Compound, Space group, System, Functional, Remark, Result
NiAl2, Immm, "(001) surface, 12.0 Å film", MACE-MPA-0 (machine-learned potential), -, γ_surf 1.27 J/m²
HfN(10-10), "P63/mmc, hexagonal", 5.5 Å thick, PBE, doubtful, density of states within about 0.2 eV of the Fermi energy 0.318 states/eV per atom